Calculated properties

compound & case & method & remark & result \\
\hline
hydroxylated (0001) surface of α-Al2O3 with a bridging OH density of 15.3 nm⁻² & Sn atom (bonded to 2 Cl, and to O of the surface) of intact adsorbed SnCl2, at a coverage of 0.73/nm² & r2SCAN+rVV10 & - & shortest bond length Sn-Cl 2.60 Å; longest bond length Sn-Cl 2.61 Å; bond length Sn-O (to the surface) 2.24 Å; height above the adsorbate-free surface's top heavy atom 2.0 Å \\
non-crystalline SiO2 carrying 4.1 OH per nm² of surface & Sn atom (in Cl2Sn; bonded to 2 Cl, and to 2 O of the surface) of the adsorbed product of the step O-H* + O-SnCl3* → (O)2SnCl2* + HCl (earlier: SnCl4 binds at O-H and loses Cl as HCl), at a coverage of 0.69/nm² & r2SCAN+rVV10 & one small patch, and a learned potential made the glass; the surface is metastable, as it has a lower form; the product may have lower forms & shortest bond length Sn-Cl 2.28 Å; longest bond length Sn-Cl 2.29 Å; shortest bond length Sn-O (to the surface) 1.93 Å; longest bond length Sn-O (to the surface) 1.94 Å; height above the adsorbate-free surface's top heavy atom 0.2 Å \\